First-principles data

We ran GGA-PBEsol on Fe<sub>2</sub>CoNi<sub>4</sub> (space group Imm2) and found that its lattice parameter a is 2.453 Å, its lattice parameter b is 3.498 Å, its lattice parameter c is 17.33 Å, its mass density is 9.054 g/cm3 and its average distance from each atom to its closest neighbor is 2.452 Å. When ordered In0.2Ga0.2Al0.6P (space group R3m, no. 160) is calculated with r²SCAN, the lattice parameter a is 3.924 Å, the lattice parameter c is 48.21 Å, the mass density is 3.258 g/cm3, the average distance from each atom to its closest neighbor is 2.379 Å, the shortest P–neighbor distance in the first coordination shell is 2.349 Å and the maximum first-shell P–neighbour separation r<sub>max</sub> is 2.545 Å. We ran HSE on NaAuC<sub>2</sub> (space group P4/mmm) and found that its lattice parameter a is 3.794 Å, its lattice parameter c is 5.209 Å, its mass density is 5.404 g/cm3, its average distance from each atom to its closest neighbor is 1.802 Å, its shortest Au–neighbor distance in the first coordination shell is 1.987 Å and its maximum first-shell Au–neighbour separation r<sub>max</sub> is 1.987 Å. We ran r²SCAN on TaAu<sub>2</sub>Cu (space group P4/mmm) and found that its lattice parameter a is 2.937 Å, its lattice parameter c is 7.379 Å, its mass density is 16.65 g/cm3 and its average distance from each atom to its closest neighbor is 2.734 Å. We ran r²SCAN on TaRuCo<sub>2</sub> (space group I4/mmm) ((001) biaxial strain, ε = -0.8%) and found that its lattice parameter a is 3.677 Å, its lattice parameter c is 7.468 Å, its mass density is 13.15 g/cm3, its average distance from each atom to its closest neighbor is 2.600 Å, its shortest Ru–neighbor distance in the first coordination shell is 2.600 Å and its maximum first-shell Ru–neighbour separation r<sub>max</sub> is 2.620 Å. When Rb3NiO2 (space group P42/mnm) (+1.5% uniaxial strain along [110]) is calculated with r²SCAN, the lattice parameter a is 6.337 Å, the lattice parameter c is 7.227 Å, the mass density is 3.973 g/cm3, the average distance from each atom to its closest neighbor is 2.302 Å, the shortest O–neighbor distance in the first coordination shell is 1.753 Å and the maximum first-shell O–neighbour separation r<sub>max</sub> is 1.763 Å. We ran r²SCAN on NiAgIn<sub>4</sub> (space group P4/mmm) and found that its lattice parameter a is 4.426 Å, its lattice parameter c is 6.638 Å, its mass density is 7.993 g/cm3 and its average distance from each atom to its closest neighbor is 2.709 Å. We ran GGA-PBEsol on Mn<sub>3</sub>Co<sub>4</sub>Ga (space group P4/mmm) and found that its lattice parameter a is 5.601 Å, its lattice parameter c is 2.842 Å, its mass density is 8.758 g/cm3 and its average distance from each atom to its closest neighbor is 2.422 Å. When PtNi<sub>2</sub>Ga (space group I-4m2) (external pressure of 2.5 GPa) is calculated with r²SCAN, the lattice parameter a is 3.741 Å, the lattice parameter c is 7.050 Å, the mass density is 12.86 g/cm3, the average distance from each atom to its closest neighbor is 2.570 Å, the shortest Ga–neighbor distance in the first coordination shell is 2.570 Å and the maximum first-shell Ga–neighbour separation r<sub>max</sub> is 2.646 Å. When Co<sub>8</sub>Pt (space group I4/mmm) (ε_[110] = -0.5%, uniaxial) is calculated with GGA-PBEsol, the lattice parameter a is 7.472 Å, the lattice parameter c is 3.533 Å, the mass density is 11.22 g/cm3, the average distance from each atom to its closest neighbor is 2.413 Å, the shortest Pt–neighbor distance in the first coordination shell is 2.537 Å and the maximum first-shell Pt–neighbour separation r<sub>max</sub> is 2.549 Å. We ran r²SCAN on Ba<sub>5</sub>SrTi<sub>4</sub>O<sub>14</sub> (space group Amm2) (external pressure of 3 GPa) and found that its lattice parameter a is 5.610 Å, its lattice parameter b is 5.610 Å, its lattice parameter c is 21.00 Å, its mass density is 5.979 g/cm3, its average distance from each atom to its closest neighbor is 2.150 Å and its shortest Ba–neighbor distance in the first coordination shell is 2.638 Å. When MgTiPt<sub>6</sub> (space group P4/mmm) is calculated with r²SCAN, the lattice parameter a is 3.928 Å, the lattice parameter c is 7.822 Å, the mass density is 17.10 g/cm3 and the average distance from each atom to its closest neighbor is 2.752 Å.